First-principles data

Formula  System  Functional  Remark  Result
cyclo[C(CH(CH3)2)CH2CH2C(CH3)CHCH]* → cyclo[C(CH(CH3)2)CHCH2C(CH3)CHCH]* + H* on Ru(10-11)  -  r2SCAN+rVV10//rev-vdW-DF2  the same calculation in rev-vdW-DF2 missed its lab check; the top lies below the separated reactants or products  activation energy (E_a) relative to the adsorbed reactant state -0.03 eV; transition-state energy relative to the gas-phase reactant -3.44 eV
CH2CCHC* → CH2CCC* + H* on Co/Si-terminated CoSi(100)  -  optB88-vdW//rev-vdW-DF2  the same calculation in rev-vdW-DF2 missed its lab check  activation energy (E_a) relative to the adsorbed reactant state 1.24 eV
the reaction CCC* → C2* + C* on Si-terminated IrSi(011) (axes b < a < c)  -  RPBE//rev-vdW-DF2  -  activation energy (E_a) relative to the adsorbed reactant state 1.65 eV
the reaction Al(acac)* → Al* + acac* on Rh(111)  acac: acetylacetonate  r2SCAN+rVV10//rev-vdW-DF2  the same calculation in rev-vdW-DF2 missed its lab check; the slab's lower magnetic state isn't used  activation energy (E_a) relative to the adsorbed reactant state 1.63 eV
the reaction SiF2CH3* → CH3* + SiF2* on Si-terminated NiSi2(111)  -  optB88-vdW//rev-vdW-DF2  the same calculation in rev-vdW-DF2 missed its lab check  activation energy (E_a) relative to the adsorbed reactant state 1.64 eV
elementary step CH2CH* + * → CH2C* + H* on Ir(211)  -  optB88-vdW//rev-vdW-DF2  the same calculation in rev-vdW-DF2 missed its lab check  activation energy (E_a) relative to the adsorbed reactant state 0.65 eV
the reaction SiCH3* → CH3* + Si* on Si-terminated hexagonal MoSi2(10-11)  -  optB88-vdW//rev-vdW-DF2  the same calculation in rev-vdW-DF2 missed its lab check  activation energy (E_a) relative to the adsorbed reactant state 1.49 eV
elementary step CH3CH2C* + * → CH3CHC* + H* on Ni(111)  -  rev-vdW-DF2  this method missed its lab check  activation energy (E_a) relative to the adsorbed reactant state 0.81 eV
PF3(a) → PF2(a) + F(a) on the Si-terminated (111) face of CoSi2  -  r2SCAN+rVV10//rev-vdW-DF2  the same calculation in rev-vdW-DF2 missed its lab check  activation energy (E_a) relative to the adsorbed reactant state 1.09 eV; transition-state energy relative to the gas-phase reactant -0.60 eV
surface reaction SiH2N(CH3)2_ads → N(CH3)2_ads + SiH2_ads at the Ni/Si-terminated (111) surface of NiSi  -  RPBE//rev-vdW-DF2  -  activation energy (E_a) relative to the adsorbed reactant state 0.63 eV
elementary step MoOCl2* + * → MoCl2* + O* on Mo(110)  -  rev-vdW-DF2  this method missed its lab check; the saddle has no imaginary mode on a rigid slab  activation energy (E_a) relative to the adsorbed reactant state 0.19 eV
SiHOH(a) → SiOH(a) + H(a) on the Si-terminated (110) face of Mo3Si  -  optB88-vdW//rev-vdW-DF2  the same calculation in rev-vdW-DF2 missed its lab check; the top lies below the separated reactants or products  activation energy (E_a) relative to the adsorbed reactant state 0.22 eV